When C on N's site in Si2N2O in Cmc21 (charge 0, spin 1/2, about C1 symmetry, nucleus: O with 2 Si at 1.62 to 1.63 Å, 2.82 Å from the atom with the most spin) is calculated with HSE06, the isotropic ¹⁷O hyperfine coupling a is -5.88 MHz, the axial ¹⁷O hyperfine coupling b (A∥ = a + 2b) is -3.38 MHz, the quadrupole coupling eQVzz/h of ¹⁷O is -5.18 MHz, the field-gradient asymmetry η is 0.14, the net spin on the atom (in its Voronoi cell) is 0.020 electrons and the net s spin on the atom (in its PAW sphere) is 0.001 electrons.
We ran DD-PBE0 on HSE06 geometries on an O(i)-O(i) pair in m-HfO2 (charge -1, spin 1/2, about C1 symmetry, nucleus: O with 2 O at 2.01 to 2.27 Å and 3 Hf at 2.09 to 2.36 Å, part of the defect and with the most spin) (remark: this charge is never the stable one) and found that its isotropic ¹⁷O hyperfine coupling a is -54.5 MHz, its axial ¹⁷O hyperfine coupling b (A∥ = a + 2b) is -92.5 MHz, its quadrupole coupling eQVzz/h of ¹⁷O is -7.97 MHz and its net spin on the atom (in its Voronoi cell) is 0.560 electrons.
We ran HSE06 on an O(i)-B(C) pair in 4H-CSi (4H polytype, charge 0, spin 1/2, on the hexagonal site of C, about Cs symmetry, nucleus: O with 1 B at 1.40 Å and 2 Si at 1.63 to 1.85 Å, part of the defect, 1.4 Å from the atom with the most spin) (remark: this charge is never the stable one) and found that its isotropic ¹⁷O hyperfine coupling a is -61.0 MHz, its axial ¹⁷O hyperfine coupling b (A∥ = a + 2b) is -14.9 MHz, its quadrupole coupling eQVzz/h of ¹⁷O is 5.66 MHz, its field-gradient asymmetry η is 0.80, its net spin on the atom (in its Voronoi cell) is 0.093 electrons and its net s spin on the atom (in its PAW sphere) is 0.007 electrons.
We ran HSE06 on Sn(Al) in α-Al2O3 in R-3c (charge 0, spin 1/2, about C3 symmetry, nucleus: O with 3 Al at 1.82 to 1.93 Å and 1 Sn at 2.07 Å, 2.07 Å from the atom with the most spin, mean of 3 alike) (remark: this charge is never the stable one) and found that its isotropic ¹⁷O hyperfine coupling a is -137 MHz, its axial ¹⁷O hyperfine coupling b (A∥ = a + 2b) is -21.8 MHz, its quadrupole coupling eQVzz/h of ¹⁷O is 2.07 MHz, its field-gradient asymmetry η is 0.56, its net spin on the atom (in its Voronoi cell) is 0.133 electrons and its net s spin on the atom (in its PAW sphere) is 0.015 electrons.
When N(O) in zircon-type HfO4Si (charge 0, spin 1/2, about Cs symmetry, nucleus: O with 1 Si at 1.62 Å and 2 Hf at 2.11 to 2.28 Å, 2.85 Å from the atom with the most spin, mean of 2 alike) is calculated with DD-PBE0 on HSE06 geometries, the isotropic ¹⁷O hyperfine coupling a is -2.43 MHz, the axial ¹⁷O hyperfine coupling b (A∥ = a + 2b) is -1.66 MHz, the quadrupole coupling eQVzz/h of ¹⁷O is -2.89 MHz and the net spin on the atom (in its Voronoi cell) is 0.007 electrons.
When N(i) in m-O2Zr (charge 0, spin 1/2, about C1 symmetry, nucleus: O with 3 Zr at 2.05 to 2.13 Å, 3.68 Å from the atom with the most spin) is calculated with r2SCAN on HSE06 geometries (remark: this charge is never the stable one; in a test radical the isotropic part was over 25% off the all-electron value), the isotropic ¹⁷O hyperfine coupling a is -3.16 MHz and the axial ¹⁷O hyperfine coupling b (A∥ = a + 2b) is -1.79 MHz.
When interstitial Au in alpha-quartz SiO2 in P3221 (charge +2, spin 1/2, about C2 symmetry, nucleus: O with 2 Si at 1.62 to 1.66 Å, 2.58 Å from the atom with the most spin, mean of 2 alike) is calculated with HSE06, the isotropic ¹⁷O hyperfine coupling a is -22.3 MHz, the axial ¹⁷O hyperfine coupling b (A∥ = a + 2b) is -5.73 MHz, the quadrupole coupling eQVzz/h of ¹⁷O is -5.10 MHz, the field-gradient asymmetry η is 0.75, the net spin on the atom (in its Voronoi cell) is 0.033 electrons and the net s spin on the atom (in its PAW sphere) is 0.003 electrons.
When N(i) in ordered Hf0.5Zr0.5O2 in Pc (polar orthorhombic phase, Hf and Zr in alternate (001) planes, charge 0, spin 1/2, about C1 symmetry, nucleus: O with 2 Zr at 2.01 to 2.22 Å and 1 Hf at 2.14 Å, 2.53 Å from the atom with the most spin) is calculated with PBEsol on HSE06 geometries, the isotropic ¹⁷O hyperfine coupling a is -8.01 MHz, the axial ¹⁷O hyperfine coupling b (A∥ = a + 2b) is -5.59 MHz and the net spin on the atom (in its Voronoi cell) is 0.035 electrons.
We ran PBEsol on HSE06 geometries on a v(Sn)-F(O) pair in rutile O2Sn in P42/mnm (charge -2, spin 1/2, about C1 symmetry, nucleus: O with 2 Sn at 2.07 to 2.10 Å, with the most spin) and found that its isotropic ¹⁷O hyperfine coupling a is -22.5 MHz, its axial ¹⁷O hyperfine coupling b (A∥ = a + 2b) is -95.3 MHz, its quadrupole coupling eQVzz/h of ¹⁷O is -8.32 MHz and its net spin on the atom (in its Voronoi cell) is 0.661 electrons.
We ran r2SCAN on HSE06 geometries on Cu(Ti) in tetragonal O3SrTi (charge -2, spin 1/2, about C1 symmetry, nucleus: O with 1 Ti at 1.81 Å, 1 Cu at 2.10 Å and 4 Sr at 2.59 to 2.87 Å, 2.1 Å from the atom with the most spin, mean of 2 alike) (remark: some of the distortion may be the host's own; in a test radical the isotropic part was over 25% off the all-electron value) and found that its isotropic ¹⁷O hyperfine coupling a is -8.67 MHz and its axial ¹⁷O hyperfine coupling b (A∥ = a + 2b) is -3.41 MHz.
We ran PBEsol on HSE06 geometries on Ge on Ga's site next to a vacancy of Ga in beta-Ga2O3 in C2/m (charge -1, spin 1/2, on the Ga site with 4 O at a mean 1.84 Å and the Ga site with 4 O at a mean 1.84 Å, about Cs symmetry, nucleus: O with 4 Ga at 1.87 to 2.12 Å, 2.56 Å from the atom with the most spin, mean of 2 alike) (remark: this charge is never the stable one) and found that its isotropic ¹⁷O hyperfine coupling a is -2.22 MHz, its axial ¹⁷O hyperfine coupling b (A∥ = a + 2b) is -7.95 MHz, its quadrupole coupling eQVzz/h of ¹⁷O is -2.38 MHz and its net spin on the atom (in its Voronoi cell) is 0.046 electrons.
We ran DD-PBE0 on HSE06 geometries on v(Ge) in rutile GeO2 (charge -1, spin 1/2, about Cs symmetry, nucleus: O with 1 O at 1.33 Å and 2 Ge at 1.93 to 2.03 Å, 1.33 Å from the atom with the most spin) (remark: the state is in doubt) and found that its isotropic ¹⁷O hyperfine coupling a is -18.9 MHz, its axial ¹⁷O hyperfine coupling b (A∥ = a + 2b) is -30.4 MHz, its quadrupole coupling eQVzz/h of ¹⁷O is -12.7 MHz and its net spin on the atom (in its Voronoi cell) is 0.152 electrons.